formula, symmetry, method, remark, top optical phonon [cm⁻¹]
MgCu2-type Fe2Zr, -, r2SCAN, without LO-TO splitting, 329
trigonal ScNa3Br6, P-31c, r2SCAN+rVV10, without LO-TO splitting, 292
SbF3, P4/nmm, r2SCAN+rVV10, has imaginary modes; without LO-TO splitting, 584
glaserite-type V2LuK3O8, -, r2SCAN, without LO-TO splitting, 967